Simulation summary

trigonal Li$_3$Ag$_2$AuAt$_6$ (P31m) by r2SCAN => E$_{form}$ -0.82 eV atom⁻¹
TaVSi2As2 (P4mm) by PBEsol+DMFT => largest persistent d-electron local moment in the paramagnet 0.120 μB, instantaneous d-shell moment (maximum over sites) 1.798 μB, quasiparticle mass renormalisation 1.105
Cs4KCuO2Se (P4/mmm) by LDA => electron effective mass 0.44 m₀
cubic Rb$_2$PbZnF$_6$ (Fm-3m), at 5 gigapascals by PBEsol => lowest q = 0 optical phonon frequency ν$_{opt}$ (minus sign if imaginary) -83.13 cm-1, average high-frequency dielectric constant 2.788, static refractive index n(0) averaged over directions 1.670, birefringence Δn (n$_e$ − n$_o$) 0.000
cubic Nd$_3$SrN (Pm-3m) by HSE06 => calculated E$_g$ 0.00 eV
orthorhombic Al$_3$InSb$_2$Bi$_2$ (Fmm2) by PET-OMat-S (machine-learned potential) => V/N 33.3 Å³ per atom
tetragonal CsLiGa$_2$S$_4$ (I-4) by PET-OMAD-S (machine-learned potential) => lowest q = 0 optical phonon frequency ν$_{opt}$ (minus sign if imaginary) 23.21 cm-1
tetragonal HfNbInAl (P4mm) by PET-OMat-S (machine-learned potential) => E$_{form}$ -0.19 eV atom⁻¹
tetragonal Sc$_2$ZnIn (P4/mmm), +4.5% [100]/[001] shear strain by SevenNet-l3i5 (machine-learned potential) => lowest q = 0 optical phonon frequency ν$_{opt}$ (minus sign if imaginary) 74.39 cm-1
Zn3Mg (P63/mmc), on the lattice of Zn3Al by LDA => calculated E$_g$ 0.00 eV
full-Heusler Ba$_2$AuSb by r2SCAN => V/N 35.3 Å³ per atom
Au2MgZnAs2 (P-4m2) by HSE06 (remark: without LO-TO splitting) => highest-frequency Γ mode without LO–TO splitting 222 cm-1
tetragonal Pt$_2$CuZn$_5$ (I4/mmm) by LDA => E$_{form}$ -0.35 eV atom⁻¹
monoclinic InGa$_3$P$_4$ (Pm) by PBE0 (remark: without LO-TO splitting) => highest-frequency Γ mode without LO–TO splitting 389 cm-1
rhombohedral SrZnC$_2$O$_6$ (R-3), (10-10) in-plane biaxial strain of +0.75% by HSE06 => V/N 11.8 Å³ per atom
tetragonal Cd$_2$SeTe (P-4m2), -0.75% strain applied along the [001] axis by PBE0 => calculated minimum direct energy gap 1.769 eV